DFT results

r2SCAN with half a core hole gives an O atom (neighbours Ga at 1.83 Å (which has 4 O), Zn at 1.93 Å (5 O), In at 2.05 Å (5 O)) in amorphous InGaZnO4 quenched at 3 K/ps (melt-quench model no. 3, without defects, 1 eV smearing, energy calibration from the experimental ZnO peak position) (remark: not checked against measurements; a learned potential made the glass) a peak cross-section of the O K-edge absorption (1st of 3 peaks) of 1.36 Mb, a peak cross-section of the O K-edge absorption (2nd of 3 peaks) of 0.53 Mb and a peak cross-section of the O K-edge absorption (3rd of 3 peaks) of 0.41 Mb.